DFT results

a collision-limit estimate on PBE0-D3(BJ) gives the gas-phase reaction SiF3(SMe) → SiF3 + SMe (remark: not checked against measurements) an upper-bound log10 k(p→∞) at 200 °C, with k in s⁻¹ of -23.0, an upper-bound log10 k(p→∞) at 300 °C, with k in s⁻¹ of -15.8 and an upper-bound log10 k(p→∞) at 400 °C, with k in s⁻¹ of -10.7. HSE06 + Boltzmann transport with a constant relaxation time gives ScCu2Si2 (I4/mmm) (DFT-r2SCAN optimised crystal structure) (remark: the same calculation in r2SCAN missed its lab check on Hall coefficients for a constant mean free path) a weak-field ordinary Hall coefficient at 295 K with the magnetic field along the a axis of 1.88 ×10⁻¹⁰ m³/C, a low-field ordinary Hall coeff. (295 K, B ∥ c, n-type negative) of 0.359 ×10⁻¹⁰ m³/C and a direction-averaged initial slope dρ_H/dB of the ordinary Hall resistivity at 295 K (negative if electron-like) of 1.38 ×10⁻¹⁰ m³/C.